Computed values

r2SCAN+rVV10 gives a threefold-coordinated As with a dangling bond, bonded to one As, one Ga and one In, near the interface of Al2O3 on the As-terminated In0.5Ga0.5As(001) surface (1.4 Å into the In0.5Ga0.5As from interface 2, the lower As-terminated (001) face of In0.5Ga0.5As against Al2O3, total charge 0, reaction: among the atoms of As-H + HF, a step that breaks As-H, As-H and Al-F and forms As-F and H-H) (remark: one path at one site in one model; a more direct path may be much lower; more than one step, with one saddle converged; not checked against measurements) a transition-state energy relative to the isolated neutral passivated site and gas-phase HF of 0.30 eV.